Formula  Space group  Functional  Remark  Result
KPb2O6I  Fm-3m  MACE-MPA-0 (machine-learned potential)  -  enthalpy of formation -0.96 eV atom⁻¹
ordered Sn0.4Si0.6C  P3m1  LAK  doubtful: it includes the strain energy of another functional's geometry  enthalpy of formation 0.34 eV atom⁻¹
CSi7  P-4m2  GFN1-xTB (tight binding)  -  volume 18.8 Å³ per atom
CdMnSSe  R3m  PBE+rVV10L  -  DOS near E_F (about ±0.4 eV) 0.161 states/eV per atom; highest spin moment of any atom 4.198 μ_B